triclinic Si2S5 in #1 by r2SCAN+rVV10 => heat of formation -0.6 eV per atom
CoGaAl2 in Cm by DFT-r2SCAN => heat of formation -0.3 eV per atom
monoclinic GeWO5 in #9 by r2SCAN+rVV10 => heat of formation -2.1 eV per atom
Fr3(TeO3)At in P3 by r2SCANh => heat of formation -1.5 eV per atom
monoclinic ReCoCu2AuGe in #12 by DFT-r2SCAN => heat of formation 0.0 eV per atom
tetragonal LaSe2 in #129, non-spin-polarized by r2SCAN+rVV10 => heat of formation -2.0 eV per atom
Sr2AgF7 in C2 by DFT-r2SCAN => heat of formation -3.0 eV per atom
monoclinic Cs2ZnSb2Te5 in #11 by HSEsol => heat of formation -0.6 eV per atom
tetragonal Sc2FeRh4AlB2 in #123 by DFT-r2SCAN => heat of formation -0.6 eV per atom
trigonal GaSi5 in #164 by DFT-r2SCAN => heat of formation 0.0 eV per atom
ilmenite-type CoMnO3 by DFT-r2SCAN => heat of formation -1.7 eV per atom
rhombohedral Mg11Mn7Fe2GaRhGe8O40 in #160 by r2SCAN+U => heat of formation -2.3 eV per atom